Simulation summary

Calculations on LaAg2SnGe [I4mm] with AM05 yield a density of states within about 0.2 eV of the Fermi level of 0.240 states/eV per atom.